Computed values

PET-OMat-S (machine-learned potential) gives MgAgAs-type TiPtGe (biaxial ε∥ = +0.8%, (001) plane) a volume of 18 Å³ per atom.

DFT-r2SCAN predicts that CuIn (P6_3/mmc) has a volume of 19 Å³ per atom.

BEEF-vdW predicts that Ag3InGa2Te6 (C2) has a volume of 34 Å³ per atom.

DFT (LDA) gives ordered MgS0.6Se0.2Te0.2 (Imm2) (at 1 GPa) a volume of 24 Å³ per atom.

DFT-r2SCAN gives Sr2PdAlGa2 (P-6m2) a volume of 26 Å³ per atom.

DFT-PBEsol predicts that Cs2Te (Fm-3m) has a volume of 56 Å³ per atom.

DFT-r2SCAN gives Ag2CdZrS4 (I-42m) (-1.5% biaxial strain in the (100) plane) a volume of 24 Å³ per atom.

DFT-PBEsol gives GeSi2 (Imma) (+1% [010] uniaxial strain) a volume of 21 Å³ per atom.

DFT-PBEsol gives CsBiS2 (R-3m) a volume of 30 Å³ per atom.

r2SCAN+D3(BJ) gives ordered Ba2Zn0.5Cd0.5 (P2/m) a volume of 44 Å³ per atom.

DFT-r2SCAN gives CaSc2ZrO6 (R3) (at 5 GPa) a volume of 12 Å³ per atom.

PET-OMAD-S (machine-learned potential) predicts that Mg2AgGaTe4 (I-42m) (+3% [001] uniaxial strain) has a volume of 32 Å³ per atom.